Simulation summary

With r²SCAN, we obtain for the (110) surface of CaMg3Cd12Te16 in I-43m a surface formation energy of 0.30 J/m2.
With r²SCAN, we obtain for Ba$_8$Zn$_7$Pt(CO$_3$)$_8$F$_{16}$ in Pm a bulk modulus B$_0$ of 66 GPa.
Calculations on neutral $\mathrm{V_{O}}$ in double perovskite Y$_2$NiMnO$_6$ (under oxygen-rich conditions) with r²SCAN yield a defect formation enthalpy ΔH$_f$ of 4.29 eV.
Calculations on PtCr$_2$O$_8$ in C2/m (scheme: MBD-FI, parts: layers) with HSE06+TS (on r2SCAN+rVV10's structures) yield a HSE06+TS exfoliation energy of 20.2 meV/Å².
Calculations on CoMnAs2O6 in C2/c with r2SCAN+U yield a bulk modulus B$_0$ of 61 GPa.
Calculations on Sr4V4O11 in Pm with r²SCAN yield a bulk modulus B$_0$ of 140 GPa.
With r2SCAN+U+rVV10, we obtain for Ni5ZrO4(BO3)2 in Pmc21 (remark: the magnetic order is undecided) a largest atom-resolved magnetic moment of 1.67 Bohr magnetons, a magnetisation μ$_{0M}$ of 0.13 T and an energy by which FM order is favored over the best competing order of -19 meV per magnetic atom.
Calculations on the (111) facet of BaGaAlS$_4$ in Fddd with r2SCAN+rVV10 yield a surface formation energy of 0.67 J/m2.
Calculations on TiRh$_2$Sn$_2$ in Pmmn with r²SCAN (remark: the magnetic order is undecided) yield a largest atom-resolved magnetic moment of 0.25 Bohr magnetons, a magnetisation μ$_{0M}$ of 0.04 T, an absolute DOS spin polarization at E$_F$ of 1 % and an energy by which FM order is favored over the best competing order of 1 meV per magnetic atom.
Calculations on the (100) surface of Ho4SnSe3 in I4/mmm with r²SCAN yield a r2SCAN molecular adsorption energy of NH$_3$ of -1.01 eV.
With r2SCAN+rVV10, we obtain for NaBC in P63/mmc a density of 2.70 g cm⁻³, a formation energy with respect to competing phases of 12 meV/atom and an atomization energy per atom of 5.17 eV per atom.
With r²SCAN, we obtain for NiPtGe$_2$ in P2$_1$/m a density of 11.11 g cm⁻³, a formation energy with respect to competing phases of -11 meV/atom, an atomization energy per atom of 4.90 eV per atom and a DOS at E$_F$ of 0.38 per eV per atom.
With r²SCAN, we obtain for the (10$\bar{1}$0) facet of β-Ge$_3$N$_4$ (remark: may be polar) a surface formation energy of 1.76 J/m2.
Calculations on the (10$\bar{1}$4) facet of YNiP in P6$_3$/mmc with the study of adsorption in HSE06+D4 (starting from r2SCAN's structures) yield a HSE06-D4 adsorption energy of COOH of -2.90 eV, a HSE06+D4 adsorption energy difference (COOH minus HCOO) of 0.75 eV and a HSE06-D4 adsorption energy of HCOO of -3.64 eV.
With r2SCAN+rVV10, we obtain for LaAsO3 in P21/m a net magnetization of 0.00 μ_B/atom.
Calculations on the (010) facet of CdZn$_2$S$_3$ in Cmc2$_1$ with r2SCAN+rVV10 yield an ionization potential of 6.21 eV.
With DD-r2SCANH with spin-orbit coupling, we obtain for enargite Cu$_3$AsS$_4$ a DD-r²SCANH direct–fundamental gap difference E$_g$,dir − E$_g$ of 0.00 eV.
Calculations on the (001) facet of Sc$_2$Br$_3$ in C2/m with r2SCAN+rVV10 (remark: about 0.7 eV less on a face of like energy) yield an electron affinity χ from a semilocal functional of 4.13 eV and an ionisation potential from a semi-local functional of 4.79 eV.
With HSEsol, we obtain for PbCd16Zn7Se16S8 in Pm a mean atomic volume of 25.3 Å^3/atom.
With HSE06, we obtain for bismuthinite (Bi2S3) in Pnma a calculated min. direct gap of 2.00 eV and a calculated E$_g$^SOC of 1.46 eV. Measurements on it find a band gap of 1.3 eV (direct). Measurements on Bi2S3 (Pnma) find a smallest direct gap of 1.7 eV (electrodeposited film).
With r2SCAN+rVV10, we obtain for ZnMnS$_2$ in P3m1 a shear modulus of 24 GPa and a Young's modulus E of 65 GPa.
Calculations on the (10$\bar{1}$1) facet of BaAu$_2$ in P6/mmm with RPBE yield an E$_{ads}$ of NH$_2$ (RPBE) of 0.15 eV.
With r²SCAN, we obtain for SrPt$_6$B$_4$ in P$\bar{3}$m1 a density of 12.49 g cm⁻³, a formation energy with respect to competing phases of 35 meV/atom, an atomization energy per atom of 6.00 eV per atom and a DOS at E$_F$ of 0.27 per eV per atom.
Calculations on InPaO$_4$ in I4$_1$/amd with r²SCAN yield a density of 9.14 g cm⁻³, a formation energy with respect to competing phases of 54 meV/atom and an atomization energy per atom of 6.32 eV per atom.
With PBE0, we obtain for Ba7Pb(O2)8 in I4mm a mean atomic volume of 16.5 Å^3/atom.
Calculations on Ca$_{16}$SnMo$_{15}$O$_{48}$ in P$\bar{1}$ with r2SCAN+U (remark: the magnetic order is undecided) yield a largest atom-resolved magnetic moment of 1.07 Bohr magnetons, a magnetisation μ$_{0M}$ of 0.02 T and an energy by which FM order is favored over the best competing order of -25 meV per magnetic atom.
With r²SCAN, we obtain for the (201) facet of CaCo$_2$Si$_3$ in Cmcm (without spin polarization) a surface formation energy of 1.53 J/m2.
Calculations on the (001) surface of Li3InNb8O22 in P1 with r²SCAN yield a surface formation energy of 0.91 J/m2.
Calculations on Y$_3$HfO$_6$ in P2$_1$/m with GGA-PBEsol yield a calculated energy band gap of 0.00 eV.
Calculations on the (310) surface of CaLa8Ir4 in I4/m with r²SCAN yield a workfunction of 2.55 eV.
Calculations on CuCoS$_4$ in P2$_1$/c with r²SCAN yield a bulk modulus B$_0$ of 99 GPa.
With r2SCAN+rVV10, we obtain for RbGdHgS$_3$ in Cmcm a largest atom-resolved magnetic moment of 6.96 Bohr magnetons, a magnetisation μ$_{0M}$ of 0.00 T and an energy by which FM order is favored over the best competing order of -1 meV per magnetic atom.